Calculated properties

crystal & system & theory & remark & result \\
\hline
amorphous Ga-Zn mixed oxide with a molar Ga-to-Zn ratio of 1:1 & Zn atom (bonded to 4 O; 3.58 Å from the defect) at interstitial H (charge -1; as a hydroxyl; nearest metals Zn at 2.6 Å, Ga at 2.6 Å, Zn at 2.7 Å, Zn at 2.8 Å and Ga at 2.9 Å) & LAK on r2SCAN geometries & such values missed their lab check; a learned potential made the glass; metals trap two of the electrons & ⁶⁷Zn NMR quadrupolar coupling parameter C_Q 24.6 MHz \\
amorphous In-Ga-Zn-O (In:Ga:Zn = 2:1:3) & Zn atom (bonded to 4 O; 3.83 Å from the defect) at an O vacancy (charge 0; the missing O was bonded to 1 In and 2 Zn; nearest metals Zn at 1.2 Å, In at 1.8 Å, Zn at 2.5 Å, Zn at 3.3 Å and Zn at 3.3 Å) & LAK on r2SCAN geometries & such values missed their lab check; a learned potential made the glass & ⁶⁷Zn NMR quadrupolar coupling parameter C_Q 25.4 MHz \\
amorphous In-Ga-Zn-O (In:Ga:Zn = 1:3:2) & Zn atom (bonded to 4 O; 3.70 Å from the defect) at interstitial H (charge -1; as H on metal; nearest metals Zn at 1.6 Å, Ga at 1.9 Å, Ga at 2.7 Å, Zn at 2.7 Å and Zn at 3.6 Å) & LAK on r2SCAN geometries & such values missed their lab check; a learned potential made the glass; usually not the lowest form at this charge & ⁶⁷Zn NMR quadrupolar coupling parameter C_Q -14.4 MHz \\
amorphous In-Zn oxide (In:Zn = 1:3) & Zn atom (bonded to 5 O; to 4 O without the defect; 3.35 Å from the defect) at interstitial H (charge +1; as a hydroxyl; nearest metals Zn at 2.4 Å, Zn at 2.5 Å, Zn at 2.7 Å, In at 2.8 Å and Zn at 3.0 Å) & r2SCAN & such values missed their lab check; a learned potential made the glass & ⁶⁷Zn NMR quadrupolar coupling parameter C_Q -22.7 MHz; electric-field-gradient (EFG) asymmetry η 0.61 \\
amorphous In-Zn mixed oxide with a molar In-to-Zn ratio of 2:1 & Zn atom (bonded to 4 O at 1.89 to 2.12 Å), pristine structure from quench run 6 & r2SCAN & such values missed their lab check; a learned potential made the glass & ⁶⁷Zn NMR quadrupolar coupling parameter C_Q -29.7 MHz; electric-field-gradient (EFG) asymmetry η 0.68 \\
amorphous In-Ga-Zn-O (In:Ga:Zn = 3:1:1) & Zn atom (bonded to 4 O at 1.91 to 2.06 Å), pristine structure from quench run 7 & HSE06 on r2SCAN geometries & such values missed their lab check; a learned potential made the glass & ⁶⁷Zn NMR quadrupolar coupling parameter C_Q -20.2 MHz \\
amorphous Ga-Zn oxide (Ga:Zn = 1:5) & Zn atom (bonded to 4 O; 4.00 Å from the defect) at an O vacancy holding one H (charge -1; as H on metal; the missing O was bonded to 4 Zn; nearest metals Zn at 1.9 Å, Zn at 2.0 Å, Zn at 2.1 Å, Zn at 2.2 Å and Zn at 3.4 Å) & r2SCAN & such values missed their lab check; a learned potential made the glass; it may ionize in a larger cell; metals trap two of the electrons, and in HSE06 such forms are almost never as stable as charge +1 & ⁶⁷Zn NMR quadrupolar coupling parameter C_Q -22.4 MHz; electric-field-gradient (EFG) asymmetry η 0.77 \\
amorphous Ga-Zn mixed oxide with a molar Ga-to-Zn ratio of 5:1 & Zn atom (bonded to 4 O; 3.32 Å from the defect) at an O vacancy holding two H (charge +2; as one H on metal and a hydroxyl; the missing O was bonded to 3 Ga; nearest metals Ga at 1.8 Å, Ga at 2.0 Å, Ga at 2.2 Å, Ga at 3.1 Å and Zn at 3.6 Å) & r2SCAN & such values missed their lab check; a learned potential made the glass & ⁶⁷Zn NMR quadrupolar coupling parameter C_Q -17.0 MHz; electric-field-gradient (EFG) asymmetry η 0.74 \\
amorphous In-Ga-Zn oxide (In:Ga:Zn = 1:1:4) & Zn atom (bonded to 3 O and 1 H; to 4 O without the defect; 1.80 Å from the defect) at an O vacancy holding one H (charge -1; as H on metal; the missing O was bonded to 1 In, 1 Ga and 2 Zn; nearest metals Ga at 1.9 Å, Zn at 2.1 Å, In at 2.4 Å, Zn at 2.6 Å and In at 3.3 Å) & HSE06 on r2SCAN geometries & such values missed their lab check; a learned potential made the glass; it may ionize in a larger cell; metals trap two of the electrons, and in HSE06 such forms are almost never as stable as charge +1 & ⁶⁷Zn NMR quadrupolar coupling parameter C_Q -25.0 MHz \\
amorphous Ga-Zn oxide (Ga:Zn = 2:1) & Zn atom (bonded to 4 O; 3.83 Å from the defect) at interstitial H (charge +1; as a hydroxyl; nearest metals Ga at 2.4 Å, Zn at 2.5 Å, Zn at 2.6 Å, Ga at 2.8 Å and Ga at 3.1 Å) & HSE06 on r2SCAN geometries & such values missed their lab check; a learned potential made the glass & ⁶⁷Zn NMR quadrupolar coupling parameter C_Q -15.2 MHz \\
amorphous Ga-Zn mixed oxide with a molar Ga-to-Zn ratio of 1:2 & Zn atom (bonded to 4 O; 2.81 Å from the defect) at interstitial H (charge +1; as a hydroxyl; nearest metals Zn at 2.5 Å, Zn at 2.5 Å, Zn at 2.5 Å, Zn at 2.8 Å and Zn at 2.8 Å) & HSE06 on r2SCAN geometries & such values missed their lab check; a learned potential made the glass & ⁶⁷Zn NMR quadrupolar coupling parameter C_Q -21.9 MHz \\
amorphous In-Zn mixed oxide with a molar In-to-Zn ratio of 1:5 & Zn atom (bonded to 4 O at 1.91 to 2.03 Å) (the highest in coupling of 3 such), pristine structure from quench run 4 & r2SCAN & such values missed their lab check; a learned potential made the glass & ⁶⁷Zn NMR quadrupolar coupling parameter C_Q 25.9 MHz; electric-field-gradient (EFG) asymmetry η 0.74 \\
amorphous In-Ga-Zn-O (In:Ga:Zn = 1:2:1) & Zn atom (bonded to 4 O at 1.89 to 2.11 Å), pristine structure from quench run 7 & r2SCAN & such values missed their lab check; a learned potential made the glass; the sign means little, as η is near 1 & ⁶⁷Zn NMR quadrupolar coupling parameter C_Q 23.6 MHz; electric-field-gradient (EFG) asymmetry η 0.93 \\
amorphous In-Zn mixed oxide with a molar In-to-Zn ratio of 5:1 & Zn atom (bonded to 4 O at 1.85 to 2.07 Å), pristine structure from quench run 4 & HSE06 on r2SCAN geometries & such values missed their lab check; a learned potential made the glass & ⁶⁷Zn NMR quadrupolar coupling parameter C_Q -26.9 MHz \\
amorphous In-Ga-Zn oxide (In:Ga:Zn = 5:1:6) & Zn atom (bonded to 4 O at 1.88 to 2.09 Å), defect-free, quenched sample 6 & r2SCAN & such values missed their lab check; a learned potential made the glass & ⁶⁷Zn NMR quadrupolar coupling parameter C_Q -25.9 MHz; electric-field-gradient (EFG) asymmetry η 0.28 \\
amorphous In-Zn oxide (In:Zn = 1:2) & Zn atom (bonded to 4 O; to 5 O without the defect; 3.73 Å from the defect) at an O vacancy (charge 0; the missing O was bonded to 3 In and 2 Zn; nearest metals Zn at 1.6 Å, In at 1.9 Å, In at 2.4 Å, Zn at 2.4 Å and In at 2.7 Å) & HSE06 on r2SCAN geometries & such values missed their lab check; a learned potential made the glass; includes a lasting rearrangement of the glass & ⁶⁷Zn NMR quadrupolar coupling parameter C_Q 15.7 MHz \\
amorphous In-Ga-Zn oxide (In:Ga:Zn = 1:3:6) & Zn atom (bonded to 4 O; 3.33 Å from the defect) at interstitial H (charge +1; as a hydroxyl; nearest metals Zn at 2.5 Å, Ga at 2.7 Å, In at 2.8 Å, Zn at 3.0 Å and Zn at 3.1 Å) & HSE06 on r2SCAN geometries & such values missed their lab check; a learned potential made the glass & ⁶⁷Zn NMR quadrupolar coupling parameter C_Q 26.5 MHz \\
amorphous In-Zn oxide (In:Zn = 1:1) & Zn atom (bonded to 4 O; 3.71 Å from the defect) at an O vacancy holding one H (charge -1; as H on metal; the missing O was bonded to 1 In and 2 Zn; nearest metals Zn at 1.8 Å, In at 2.4 Å, Zn at 2.4 Å, In at 3.4 Å and Zn at 3.7 Å) & r2SCAN & such values missed their lab check; a learned potential made the glass; it may ionize in a larger cell; metals trap two of the electrons, and in HSE06 such forms are almost never as stable as charge +1 & ⁶⁷Zn NMR quadrupolar coupling parameter C_Q 16.4 MHz; electric-field-gradient (EFG) asymmetry η 0.39 \\
amorphous In-Ga-Zn-O (In:Ga:Zn = 1:4:1) & Zn atom (bonded to 4 O; 3.74 Å from the defect) at an O vacancy (charge +2; the missing O was bonded to 1 In and 3 Ga; nearest metals Ga at 2.1 Å, Ga at 2.2 Å, Ga at 2.3 Å, In at 2.5 Å and Ga at 3.1 Å) & HSE06 on r2SCAN geometries & such values missed their lab check; a learned potential made the glass; includes a lasting rearrangement of the glass & ⁶⁷Zn NMR quadrupolar coupling parameter C_Q 21.7 MHz \\
amorphous In-Ga-Zn oxide (In:Ga:Zn = 3:2:1) & Zn atom (bonded to 4 O; 2.98 Å from the defect) at interstitial H (charge +1; as a hydroxyl; nearest metals Ga at 2.5 Å, In at 2.6 Å, In at 2.7 Å, In at 2.8 Å and In at 2.8 Å) & HSE06 on r2SCAN geometries & such values missed their lab check; a learned potential made the glass & ⁶⁷Zn NMR quadrupolar coupling parameter C_Q 23.5 MHz \\
amorphous In-Ga-Zn-O (In:Ga:Zn = 5:1:3) & Zn atom (bonded to 4 O; 4.00 Å from the defect) at an O vacancy holding one H (charge +1; as H on metal; the missing O was bonded to 3 In and 1 Zn; nearest metals Zn at 1.9 Å, In at 2.1 Å, In at 2.2 Å, In at 2.8 Å and Zn at 3.0 Å) & HSE06 on r2SCAN geometries & such values missed their lab check; a learned potential made the glass & ⁶⁷Zn NMR quadrupolar coupling parameter C_Q 32.8 MHz \\